Task: estimate the r²SCAN+rVV10 result for a gain peak (mostly the symmetric C-H stretch of CH3 bonded to N) in the infrared difference spectrum (after less before, reacting groups only, field normal to the surface, 20 cm-1 line width) of the step Zn-O-H* + Hf(NMe2)4 → Zn-O-Hf(NMe2)3* + HNMe2 (earlier: ZnMe2 binds at O-H and loses Me as CH4, then H2O replaces the grafted group's Me with OH, releasing CH4) on α-cristobalite SiO2(101) with a single-silanol density of 4.9 nm⁻² (cell area 1.6 nm²) (remark: not checked against measurements; the product may have lower forms).
Answer: IR intensity increase ΔI per cell, as one line of the same peak height 120 km/mol